Crystal; Space group; Case; Functional; Remark; Result; measured
ordered Ga₀.₅Al₀.₅P; R3m, No. 160; neutral Al antisite on the P site (next to 1 Al and 3 Ga), supercell size: 28 atoms, reference: pure elements; DFT-PBEsol; -; defect formation energy 3.5 eV; -
ordered KAg₂Cl₂I₀.₅Br₀.₅; Pm, No. 6; -; DFT-PBEsol; -; volume 29 Å³ per atom; -
Si₆C₃SnGe₂; Cm, No. 8; -; MACE-MPA-0 (machine-learned potential); -; bulk modulus 110 GPa; -
fluorite-type SrCl₂ (111); -; t_film = 8.0 Å; r2SCAN+rVV10+SOC; -; surface energy 0.3 J/m²; -
NiPd₃AgCuIn₂; Pm, No. 6; -; DFT-PBEsol; -; mean distance from Pd to its 12 nearest neighbours 2.775 Å; -
ordered W₀.₅Mo₀.₅B; I4̄m2, No. 119; -; DFT-PBEsol; -; "density of states within about 0.2 eV of the Fermi level 0.329 states/eV per atom; shear modulus (Hill average) 217.4 GPa; Young's modulus (Hill average) 538.8 GPa; elastic constant C11 589.1 GPa; elastic constant C12 226.2 GPa; elastic constant C13 219.5 GPa"; -
Cu3Sn; P63/mmc; (0001) surface, 4.3 Å film; PBE+D3; -; density of states within about 0.2 eV of the Fermi level 0.483 states/eV per atom; -
CoNi₃Si₈; Cmmm, No. 65; Li substituting for Ni (site 1 of 2), on 1 of 6 sublattice sites; SevenNet-l3i5 (machine-learned potential); -; substitution energy 1.9 eV; -
Mo₃S₄Se₂; Cm, No. 8; -; DFT (LDA); doubtful; mean electron mass 0.59 electron masses; -
R8 Ge (112̄0); -; 11.1 Å film with H-terminated surfaces; DFT-PBE; -; electron affinity 4.0 eV; -
Sn3ZnO4; Pmm2; sheet, 2 layers; HSE06@PBE; -; calculated band gap 1.8 eV; -
corundum-type Ti2O3; R-3c; (0001) surface, 6.9 Å film; DFT-PBEsol; -; work function 3.1 eV; Ti2O3 (R-3c): work function 3.9 eV (single crystal, (10-12) face, UHV cleaved)
TiN (001); -; t_film = 18.9 Å; DFT-PBE; -; density of states within about 0.2 eV of the Fermi level 0.391 states/eV per atom; -
HfTa₃C₄; R3̄m, No. 166; P substituting for C (next to 2 Hf and 4 Ta), +3% biaxial strain in the (111) plane, 1/16 doping; DFT-PBE; -; density of states within about 0.4 eV of the Fermi level 0.321 states/eV per atom; -
Hf₃S₅Se; R3, No. 146; 2D form, 1-layer slab; DFT-PBEsol; -; hole mass (harmonic mean over directions) 0.234 m_e; -
polar orthorhombic HfO₂ (100); Pca2₁, No. 29; t_film = 10.4 Å; DFT-r2SCAN; -; ionization potential 7.4 eV; -
K; -; (001)-oriented slab, thickness: approx. 8 Å; DFT-PBEsol; -; density of states within about 0.2 eV of the Fermi level 0.899 states/eV per atom; -
CdP₂SnS₆; R3̄, No. 148; 2D form, 1-layer slab; rev-vdW-DF2; -; calculated smallest direct gap 2.121 eV; -
AlN (101̄0); -; t_film = 10.8 Å; DFT-HSE06; -; calculated smallest direct gap 3.948 eV; bulk AlN (P63mc): band gap 6.02 eV
ordered Sn₀.₁₂₅Ge₀.₈₇₅; P4̄3m, No. 215; neutral Ge vacancy (next to 4 Ge), 32-atom cell, Ge-rich growth conditions; SevenNet-0 (machine-learned potential); -; defect formation energy 1.0 eV; -
Li2AuGa; F-43m; (110) surface, 6.5 Å film; PBE+rVV10L; doubtful: it includes the strain energy of another functional's geometry; surface energy 1.0 J/m²; -
C; Fd-3m; neutral C vacancy, 54-atom cell, from the pure elements; DFT-PBE; doubtful: it includes the strain energy of another functional's geometry; defect formation energy 6.2 eV; C (graphite, P63/mmc): vacancy formation energy 7 eV (experimental estimate)
MnSb₄; C2/m, No. 12; -; RPBE; -; "density of states within about 0.2 eV of the Fermi level 0.524 states/eV per atom; spin polarisation near the Fermi level -20.74 %; largest spin moment on one atom 2.832 μB"; -
Ta4Se5S3; -; sheet; DFT-PBEsol; -; work function 5.6 eV; -